We ran r2SCAN meta-GGA on ZrSi2N4 (No. 166) and found that its formation energy per atom is -1.19 eV atom⁻¹.

We ran HSE06 hybrid DFT on Be5Ag8Li2Ge4SiS20 (No. 5) and found that its formation energy per atom is -0.66 eV atom⁻¹.